| compound | system | method | remark | result |
|---|---|---|---|---|
| interface model of monoclinic HfO₂(001) on a-SiO₂ | Y on Hf's site (charge +1; 1.0 Å into the monoclinic HfO2 from the interface; nearest its centre are Y at 0.0 Å, O at 2.1 Å and O at 2.2 Å) in a stack | PBEsol on HSE06 geometries | atoms' shifts narrowly missed their lab check; one small model of the interface | initial-state O 1s binding-energy shift caused by the defect (one atom 2.7 Å from the defect's centre) 0.21 eV; initial-state Si 2p binding-energy shift caused by the defect (one atom 2.9 Å from the defect's centre) 0.22 eV; initial-state O 1s binding-energy shift caused by the defect (one atom 3.1 Å from the defect's centre) 3.11 eV; initial-state O 1s binding-energy shift caused by the defect (one atom 3.3 Å from the defect's centre) 0.53 eV; initial-state Si 2p binding-energy shift caused by the defect (one atom 3.4 Å from the defect's centre) -0.15 eV; initial-state O 1s binding-energy shift caused by the defect (one atom 3.6 Å from the defect's centre) 0.68 eV |
| bilayer of a-HfO₂ on top of a-In₂O₃ | O vacancy with added 2 H (charge +4; 5.2 Å into the amorphous In2O3 from the interface; nearest its centre are O at 1.7 Å, In at 1.8 Å and O at 1.9 Å) in a stack | PBEsol on HSE06 geometries | atoms' shifts narrowly missed their lab check; one small model of the interface; includes a wider rearrangement of the stack; an unsure alignment; the passivant doesn't stay bonded at the defect | initial-state O 1s binding-energy shift caused by the defect (one atom 1.7 Å from the defect's centre) 0.58 eV; initial-state In 3d binding-energy shift caused by the defect (one atom 1.8 Å from the defect's centre) 0.41 eV; initial-state O 1s binding-energy shift caused by the defect (one atom 1.9 Å from the defect's centre) 0.82 eV; initial-state In 3d binding-energy shift caused by the defect (one atom 2.1 Å from the defect's centre) 0.32 eV; initial-state O 1s binding-energy shift caused by the defect (one atom 2.3 Å from the defect's centre) 0.67 eV; initial-state In 3d binding-energy shift caused by the defect (one atom 2.6 Å from the defect's centre) -0.18 eV |
| bilayer of a-Al₂O₃ on top of a-InGaZn₄O₇ | O vacancy with added S (charge +6; 0.9 Å into the amorphous Al2O3 from the interface; nearest its centre are S at 0.0 Å, O at 1.5 Å and O at 1.5 Å) in a stack | PBEsol on HSE06 geometries | atoms' shifts narrowly missed their lab check; one small model of the interface; includes a wider rearrangement of the stack; an unsure alignment; atoms move off their sites; the passivant doesn't stay bonded at the defect | initial-state O 1s binding-energy shift caused by the defect (one atom 3.5 Å from the defect's centre) 1.36 eV; initial-state Zn 2p binding-energy shift caused by the defect (one atom 3.5 Å from the defect's centre) 0.83 eV; initial-state Ga 2p binding-energy shift caused by the defect (one atom 3.6 Å from the defect's centre) 0.69 eV; initial-state O 1s binding-energy shift caused by the defect (one atom 3.6 Å from the defect's centre) 1.34 eV |
| SiO2 on Si(111) | O dangling bond (backed by one Si) (charge +1; 4.2 Å into the amorphous SiO2 from the interface; nearest its centre are O at 0.0 Å, Si at 1.6 Å and Si at 1.6 Å) in a stack | PBEsol on HSE06 geometries | atoms' shifts narrowly missed their lab check; one small model of the interface; atoms move off their sites; the defect has rebonded away from its first site | initial-state O 1s binding-energy shift caused by the defect (one atom 3.9 Å from the defect's centre, the higher in value of 2 sorts there) 0.18 eV; initial-state Si 2p binding-energy shift caused by the defect (one atom 3.9 Å from the defect's centre) 0.16 eV; initial-state Si 2p binding-energy shift caused by the defect (one atom 4.0 Å from the defect's centre) 0.33 eV |
| HfO₂/SiO₂ on strained Si₀.₇₅Ge₀.₂₅(001) with the in-plane lattice constant of Si | Si dangling bond (backed by two Ge and one O) with added S (charge -1; 0.9 Å into the amorphous SiO2 from the Si0.75Ge0.25/SiO2 interface at the channel's lower face; nearest its centre are S at 1.0 Å, Si at 1.0 Å and O at 2.2 Å) in a stack | PBEsol on HSE06 geometries | atoms' shifts narrowly missed their lab check; one small model of the interface; the alloy is an ordered stand-in | initial-state O 1s binding-energy shift caused by the defect (one atom 4.6 Å from the defect's centre) -0.31 eV; initial-state Si 2p binding-energy shift caused by the defect (one atom 4.8 Å from the defect's centre) -0.17 eV; initial-state Si 2p binding-energy shift caused by the defect (one atom 4.9 Å from the defect's centre) -0.19 eV |
| Mo(110)/amorphous Al₂O₃/Mo(110) with an excess of 6.2 O atoms nm⁻² | Si on Mo's site (0.3 Å into the electrode from the electrode's outer plane; nearest its centre are Si at 0.0 Å, Mo at 2.5 Å and Mo at 2.6 Å) in a stack | PBEsol on r2SCAN geometries | atoms' shifts narrowly missed their lab check; one small model of the interface; the stack has a lower, rebuilt form | initial-state O 1s binding-energy shift caused by the defect (one atom 2.8 Å from the defect's centre) -0.77 eV; initial-state Mo 3d binding-energy shift caused by the defect (one atom 2.9 Å from the defect's centre) 0.04 eV; initial-state Mo 3d binding-energy shift caused by the defect (one atom 3.0 Å from the defect's centre) -0.01 eV; initial-state O 1s binding-energy shift caused by the defect (one atom 3.1 Å from the defect's centre) -1.08 eV; initial-state Mo 3d binding-energy shift caused by the defect (one atom 3.2 Å from the defect's centre) 0.03 eV; initial-state O 1s binding-energy shift caused by the defect (one atom 3.2 Å from the defect's centre) -0.03 eV |
| bilayer of a-HfO₂ on top of a-In₃GaZn₂O₈ | interstitial H (charge +1; 3.2 Å into the amorphous In3GaZn2O8 from the interface; nearest its centre are H at 0.0 Å, O at 1.0 Å and O at 1.6 Å) in a stack | PBEsol on HSE06 geometries | atoms' shifts narrowly missed their lab check; one small model of the interface | initial-state O 1s binding-energy shift caused by the defect (one atom 1.0 Å from the defect's centre) 1.13 eV; initial-state O 1s binding-energy shift caused by the defect (one atom 1.6 Å from the defect's centre) 0.41 eV; initial-state Zn 2p binding-energy shift caused by the defect (one atom 2.2 Å from the defect's centre) 0.45 eV; initial-state In 3d binding-energy shift caused by the defect (one atom 2.4 Å from the defect's centre) 0.41 eV; initial-state O 1s binding-energy shift caused by the defect (one atom 2.6 Å from the defect's centre) 0.18 eV; initial-state Ga 2p binding-energy shift caused by the defect (one atom 2.7 Å from the defect's centre) 0.23 eV |
| GeO₂-on-germanium system with (001) substrate orientation | O dangling bond (backed by one Ge) (charge -1; 5.1 Å into the amorphous GeO2 from the interface; nearest its centre are O at 0.0 Å, Ge at 1.7 Å and O at 2.9 Å) in a stack | PBEsol on HSE06 geometries | atoms' shifts narrowly missed their lab check; one small model of the interface | initial-state O 1s binding-energy shift caused by the defect (one atom 3.9 Å from the defect's centre) -0.39 eV |
| bilayer of a-ZrO₂ on top of a-Al₂O₃ | O vacancy (charge 0; 1.9 Å into the amorphous ZrO2 from the interface; nearest its centre are Zr at 2.0 Å, Zr at 2.1 Å and Zr at 2.2 Å) in a stack | PBEsol on HSE06 geometries | atoms' shifts narrowly missed their lab check; one small model of the interface | initial-state O 1s binding-energy shift caused by the defect (one atom 2.8 Å from the defect's centre) 0.25 eV; initial-state O 1s binding-energy shift caused by the defect (one atom 2.9 Å from the defect's centre) 0.01 eV; initial-state O 1s binding-energy shift caused by the defect (mean over 2 atoms 3.0 Å from the defect's centre) 0.06 eV; initial-state O 1s binding-energy shift caused by the defect (one atom 3.1 Å from the defect's centre) -0.01 eV; initial-state O 1s binding-energy shift caused by the defect (one atom 3.3 Å from the defect's centre) -0.02 eV; initial-state Zr 3d binding-energy shift caused by the defect (one atom 3.5 Å from the defect's centre) -0.05 eV |
| bilayer of a-Al₂O₃ on top of a-InGa₃Zn₂O₈ | O vacancy with added 2 H (charge +4; 0.4 Å into the amorphous Al2O3 from the interface; nearest its centre are H at 2.1 Å, Ga at 2.3 Å and O at 2.4 Å) in a stack | PBEsol on HSE06 geometries | atoms' shifts narrowly missed their lab check; one small model of the interface; includes a wider rearrangement of the stack; an unsure alignment; the passivant doesn't stay bonded at the defect | initial-state O 1s binding-energy shift caused by the defect (one atom 4.8 Å from the defect's centre) -0.02 eV; initial-state Ga 2p binding-energy shift caused by the defect (one atom 5.0 Å from the defect's centre) 0.43 eV |
| bilayer of a-Al₂O₃ on top of a-InGaZnO₄ | O vacancy with added S (charge 0; 2.6 Å into the amorphous InGaZnO4 from the interface; nearest its centre are S at 0.0 Å, Ga at 2.2 Å and Zn at 2.3 Å) in a stack | PBEsol on HSE06 geometries | atoms' shifts narrowly missed their lab check; one small model of the interface | initial-state O 1s binding-energy shift caused by the defect (one atom 3.3 Å from the defect's centre) 0.06 eV; initial-state O 1s binding-energy shift caused by the defect (one atom 3.4 Å from the defect's centre) -0.03 eV; initial-state O 1s binding-energy shift caused by the defect (one atom 3.5 Å from the defect's centre) -0.03 eV |
| SiO₂/4H-SiC(112̄0) stack | O vacancy (charge 0; 3.1 Å into the amorphous SiO2 from the interface; nearest its centre are Si at 1.1 Å, Si at 1.5 Å and O at 1.8 Å) in a stack | PBEsol on HSE06 geometries | atoms' shifts narrowly missed their lab check; one small model of the interface | initial-state O 1s binding-energy shift caused by the defect (one atom 3.8 Å from the defect's centre) -0.11 eV; initial-state Si 2p binding-energy shift caused by the defect (mean over 2 atoms 3.9 Å from the defect's centre) 0.04 eV |
| orthorhombic Hf₀.₅Zr₀.₅O₂ capacitor with TiN(111) electrodes | F on O's site (1.1 Å outside the electrode's outer plane that the polarization points towards; nearest its centre are F at 0.0 Å, Zr at 2.2 Å and Ti at 2.2 Å) in a stack | PBEsol on r2SCAN geometries | atoms' shifts narrowly missed their lab check; one small model of the interface; includes a wider rearrangement of the stack; atoms move off their sites; the stack's own moments are left out | initial-state O 1s binding-energy shift caused by the defect (one atom 3.1 Å from the defect's centre) 0.08 eV; initial-state Zr 3d binding-energy shift caused by the defect (one atom 3.3 Å from the defect's centre) -0.35 eV; initial-state O 1s binding-energy shift caused by the defect (one atom 3.4 Å from the defect's centre) -0.02 eV; initial-state Ti 2p binding-energy shift caused by the defect (one atom 3.5 Å from the defect's centre) -0.19 eV |
| monoclinic ZrO₂(010) slab contacted on both sides by TiN(001), with a surplus of 5.5 O atoms nm⁻² | O vacancy (4.2 Å into the monoclinic ZrO2(010) from the electrode's outer plane; nearest its centre are O at 1.6 Å, Zr at 2.2 Å and Zr at 2.3 Å) in a stack | PBEsol on r2SCAN geometries | atoms' shifts narrowly missed their lab check; one small model of the interface | initial-state O 1s binding-energy shift caused by the defect (one atom 1.6 Å from the defect's centre) 0.22 eV; initial-state Zr 3d binding-energy shift caused by the defect (one atom 2.2 Å from the defect's centre) -0.16 eV; initial-state Zr 3d binding-energy shift caused by the defect (one atom 2.3 Å from the defect's centre) 0.16 eV; initial-state O 1s binding-energy shift caused by the defect (one atom 2.4 Å from the defect's centre) 0.25 eV; initial-state Zr 3d binding-energy shift caused by the defect (one atom 2.5 Å from the defect's centre) -0.05 eV; initial-state O 1s binding-energy shift caused by the defect (one atom 2.5 Å from the defect's centre) 0.26 eV |
| 1L MoS₂ covered by amorphous HfO₂ | Cl on S's site with added H (charge 0; spin moment 2 μB; 0.5 Å into the monolayer MoS2 from the interface; nearest its centre are Cl at 1.3 Å, H at 1.3 Å and O at 1.9 Å) in a stack | PBEsol on HSE06+D3(BJ) geometries | atoms' shifts narrowly missed their lab check; one small model of the interface | initial-state O 1s binding-energy shift caused by the defect (one atom 1.9 Å from the defect's centre) 1.68 eV; initial-state S 2p binding-energy shift caused by the defect (one atom 2.4 Å from the defect's centre) -0.01 eV; initial-state S 2p binding-energy shift caused by the defect (one atom 2.7 Å from the defect's centre) -0.18 eV; initial-state Mo 3d binding-energy shift caused by the defect (one atom 2.9 Å from the defect's centre) -0.19 eV; initial-state Hf 4f binding-energy shift caused by the defect (one atom 3.0 Å from the defect's centre) 0.53 eV; initial-state O 1s binding-energy shift caused by the defect (one atom 3.3 Å from the defect's centre) 0.14 eV |
| 1L WS₂ covered by amorphous HfO₂ | O vacancy (charge 0; 4.2 Å into the amorphous HfO2 from the interface; nearest its centre are Hf at 2.0 Å, O at 2.1 Å and Hf at 2.1 Å) in a stack | PBEsol on HSE06+D3(BJ) geometries | atoms' shifts narrowly missed their lab check; one small model of the interface | initial-state O 1s binding-energy shift caused by the defect (mean over 2 atoms 3.0 Å from the defect's centre, the lower in value of 2 sorts there) -0.14 eV; initial-state O 1s binding-energy shift caused by the defect (mean over 2 atoms 3.0 Å from the defect's centre, the higher in value of 2 sorts there) 0.05 eV; initial-state O 1s binding-energy shift caused by the defect (mean over 3 atoms 3.1 Å from the defect's centre) 0.04 eV; initial-state Hf 4f binding-energy shift caused by the defect (one atom 3.2 Å from the defect's centre) -0.29 eV; initial-state O 1s binding-energy shift caused by the defect (one atom 3.3 Å from the defect's centre) -0.21 eV; initial-state Hf 4f binding-energy shift caused by the defect (one atom 3.4 Å from the defect's centre) -0.11 eV |
| In₂O₃(001) (bixbyite, Ia-3) with an amorphous Al₂O₃ overlayer | O vacancy with added Cl (charge +1; 2.1 Å into the amorphous Al2O3 from the interface; nearest its centre are Cl at 0.0 Å, Al at 2.2 Å and Al at 2.4 Å) in a stack | PBEsol on HSE06 geometries | atoms' shifts narrowly missed their lab check; one small model of the interface; includes a wider rearrangement of the stack | initial-state O 1s binding-energy shift caused by the defect (one atom 3.0 Å from the defect's centre) 0.37 eV; initial-state O 1s binding-energy shift caused by the defect (one atom 3.2 Å from the defect's centre, the 4th highest in value of 4 sorts there) 0.16 eV; initial-state O 1s binding-energy shift caused by the defect (one atom 3.2 Å from the defect's centre, the 3rd highest in value of 4 sorts there) 0.29 eV; initial-state O 1s binding-energy shift caused by the defect (one atom 3.2 Å from the defect's centre, the 2nd highest in value of 4 sorts there) 0.36 eV; initial-state O 1s binding-energy shift caused by the defect (one atom 3.2 Å from the defect's centre, the highest in value of 4 sorts there) 0.47 eV; initial-state Al 2p binding-energy shift caused by the defect (one atom 3.2 Å from the defect's centre) 0.40 eV |
| film of HfO₂ on SiO₂-covered Si(001) | Si dangling bond (backed by two Si and one O) with added SH (charge 0; at the Si/SiO2 interface at the channel's upper face; nearest its centre are S at 0.8 Å, H at 1.2 Å and Si at 1.5 Å) in a stack | PBEsol on HSE06 geometries | atoms' shifts narrowly missed their lab check; one small model of the interface | initial-state O 1s binding-energy shift caused by the defect (one atom 3.8 Å from the defect's centre) -0.03 eV; initial-state O 1s binding-energy shift caused by the defect (one atom 3.9 Å from the defect's centre) 0.08 eV; initial-state O 1s binding-energy shift caused by the defect (one atom 4.1 Å from the defect's centre) 0.05 eV; initial-state Si 2p binding-energy shift caused by the defect (one atom 4.3 Å from the defect's centre) -0.03 eV; initial-state Si 2p binding-energy shift caused by the defect (one atom 4.4 Å from the defect's centre) 0.08 eV; initial-state Si 2p binding-energy shift caused by the defect (one atom 4.5 Å from the defect's centre) 0.03 eV |
| amorphous SiO2 on amorphous InGaZnO4 | O vacancy with added F (charge +1; 6.4 Å into the amorphous InGaZnO4 from the interface; nearest its centre are F at 0.0 Å, Ga at 1.9 Å and In at 2.2 Å) in a stack | PBEsol on HSE06 geometries | atoms' shifts narrowly missed their lab check; one small model of the interface | initial-state O 1s binding-energy shift caused by the defect (one atom 3.4 Å from the defect's centre) 0.23 eV; initial-state Zn 2p binding-energy shift caused by the defect (one atom 3.5 Å from the defect's centre) 0.27 eV; initial-state O 1s binding-energy shift caused by the defect (one atom 3.6 Å from the defect's centre) 0.24 eV |
| 1L WSe₂ covered by amorphous HfO₂ | interstitial H (charge +1; 6.7 Å into the amorphous HfO2 from the interface; nearest its centre are H at 0.0 Å, O at 1.0 Å and O at 1.7 Å) in a stack | PBEsol on HSE06+D3(BJ) geometries | atoms' shifts narrowly missed their lab check; one small model of the interface; includes a wider rearrangement of the stack | initial-state O 1s binding-energy shift caused by the defect (one atom 2.9 Å from the defect's centre, the lower in value of 2 sorts there) -0.08 eV; initial-state O 1s binding-energy shift caused by the defect (one atom 2.9 Å from the defect's centre, the higher in value of 2 sorts there) 0.37 eV; initial-state O 1s binding-energy shift caused by the defect (one atom 3.0 Å from the defect's centre) 0.24 eV; initial-state Hf 4f binding-energy shift caused by the defect (one atom 3.0 Å from the defect's centre) 0.19 eV; initial-state O 1s binding-energy shift caused by the defect (one atom 3.1 Å from the defect's centre, the lower in value of 2 sorts there) 0.08 eV; initial-state O 1s binding-energy shift caused by the defect (one atom 3.1 Å from the defect's centre, the higher in value of 2 sorts there) 0.25 eV |
| SiO2 on the polar faces of GaN | interstitial H (charge +1; 0.1 Å into the amorphous SiO2 from the interface at the N face (000-1) of GaN; nearest its centre are H at 0.0 Å, N at 1.0 Å and O at 2.3 Å) in a stack | PBEsol on HSE06 geometries | atoms' shifts narrowly missed their lab check; one small model of the interface | initial-state O 1s binding-energy shift caused by the defect (one atom 2.7 Å from the defect's centre) 1.06 eV; initial-state Si 2p binding-energy shift caused by the defect (one atom 3.1 Å from the defect's centre) 0.12 eV; initial-state O 1s binding-energy shift caused by the defect (one atom 3.1 Å from the defect's centre) 1.02 eV; initial-state Si 2p binding-energy shift caused by the defect (one atom 3.2 Å from the defect's centre) 0.17 eV; initial-state N 1s binding-energy shift caused by the defect (one atom 3.2 Å from the defect's centre) 0.18 eV; initial-state O 1s binding-energy shift caused by the defect (one atom 3.3 Å from the defect's centre) 0.20 eV |
| Al₂O₃ on the cation-terminated In₀.₅Ga₀.₅As(001) surface | Ga dangling bond (backed by two As and one O) with Si in place of the Ga (charge +1; spin moment 1 μB; 0.5 Å into the In0.5Ga0.5As from the interface; nearest its centre are Si at 0.0 Å, O at 1.6 Å and As at 2.4 Å) in a stack | PBEsol on HSE06 geometries | atoms' shifts narrowly missed their lab check; one small model of the interface; the alloy is an ordered stand-in; the defect has rebonded away from its first site | initial-state O 1s binding-energy shift caused by the defect (mean over 2 atoms 3.8 Å from the defect's centre) 0.21 eV; initial-state O 1s binding-energy shift caused by the defect (one atom 3.9 Å from the defect's centre) 0.22 eV; initial-state Ga 2p binding-energy shift caused by the defect (one atom 4.0 Å from the defect's centre) 0.27 eV; initial-state In 3d binding-energy shift caused by the defect (one atom 4.1 Å from the defect's centre) 0.24 eV; initial-state In 3d binding-energy shift caused by the defect (one atom 4.2 Å from the defect's centre) 0.26 eV; initial-state Al 2p binding-energy shift caused by the defect (one atom 4.2 Å from the defect's centre) 0.17 eV |
| monoclinic HfO2(010) between Mo(110) electrodes | Al on Mo's site (in the electrode's outer plane; nearest its centre are Al at 0.0 Å, O at 1.9 Å and Mo at 2.7 Å) in a stack | PBEsol on r2SCAN geometries | atoms' shifts narrowly missed their lab check; one small model of the interface | initial-state O 1s binding-energy shift caused by the defect (one atom 4.2 Å from the defect's centre) 0.14 eV |
| bilayer of a-HfO₂ on top of a-Al₂O₃ | O vacancy (charge +2; 0.5 Å into the amorphous HfO2 from the interface; nearest its centre are O at 1.3 Å, Hf at 1.7 Å and O at 1.9 Å) in a stack | PBEsol on HSE06 geometries | atoms' shifts narrowly missed their lab check; one small model of the interface; includes a wider rearrangement of the stack; atoms move off their sites | initial-state O 1s binding-energy shift caused by the defect (one atom 1.3 Å from the defect's centre) 0.14 eV; initial-state Hf 4f binding-energy shift caused by the defect (one atom 1.7 Å from the defect's centre) 0.13 eV; initial-state O 1s binding-energy shift caused by the defect (one atom 1.9 Å from the defect's centre) 0.60 eV; initial-state Hf 4f binding-energy shift caused by the defect (one atom 2.5 Å from the defect's centre) 0.50 eV; initial-state O 1s binding-energy shift caused by the defect (one atom 2.6 Å from the defect's centre, the lower in value of 2 sorts there) 0.07 eV; initial-state O 1s binding-energy shift caused by the defect (one atom 2.6 Å from the defect's centre, the higher in value of 2 sorts there) 0.45 eV |